Computed values

(P, N) co-doped rutile TiO2 with 2 P replacing Ti and 2 N replacing O in 8 formula units, lowest-energy configuration found, relaxed to zero stress, space group C2, ideal rutile axes with a ≤ b, single domain at 0 K and constant strain by DFT-LDA (remark: the same calculation in r2SCAN+rVV10 missed its lab check; the rutile cell is partly reconstructed; the cell is polar, so this may be a frozen ferroelectric's response; undoped rutile TiO2 comes out much too soft) → permittivity between fields of ±1 MV/cm (along c) 51.9, polarization induced by 1 MV/cm (along c) 4.51 μC/cm², energy density stored at 1 MV/cm (along c) 2.24 J/cm³
rutile TiO2 with 2 Sc for Ti and 2 Cl for O in 8 formula units, lowest arrangement found, stress-free, space group Imma, the ideal rutile cell's axes a ≤ b, single domain at 0 K and fixed strain by r2SCAN+rVV10 with PBEsol's Born charges and ε∞ (remark: this method missed its lab check; undoped rutile TiO2 comes out much too soft) → permittivity between fields of ±1 MV/cm (along b) 121, polarization induced by 1 MV/cm (along b) 10.62 μC/cm², energy density stored at 1 MV/cm (along b) 4.90 J/cm³
(La, Li) co-doped SrTiO3 perovskite (1 La and 1 Li on Sr sites per 4 f.u.), single-domain Cm phase, lowest-energy configuration sampled, clamped at its stress-free lattice, 0 K, pseudocubic axes ordered a ≤ b ≤ c by DFT-LDA (remark: the same calculation in r2SCAN+rVV10 missed its lab check; the cell is polar, so this may be a frozen ferroelectric's response; omits the quantum motion that keeps real SrTiO3 non-polar) → permittivity between fields of ±1 MV/cm (along a) 73.7, polarization induced by 1 MV/cm (along a) 6.44 μC/cm², energy density stored at 1 MV/cm (along a) 3.17 J/cm³
anatase TiO2 supercell of 8 formula units with 2 La substituting for Ti and 2 Cl for O, most stable of the configurations tested, unstressed P-1 structure, axes as in ideal anatase with a ≤ b, single-domain constant-strain values at 0 K by DFT (PBEsol) (remark: the same calculation in r2SCAN+rVV10 missed its lab check; the anatase cell is probably only metastable; the anatase cell is partly reconstructed) → permittivity between fields of ±1 MV/cm (along a) 21.5, polarization induced by 1 MV/cm (along a) 1.82 μC/cm², energy density stored at 1 MV/cm (along a) 0.90 J/cm³